First-principles data

DFT-r2SCAN predicts that MoSi2-type Zr2Pd (I4/mmm) has a net magnetization of 0.00 μ_B/atom.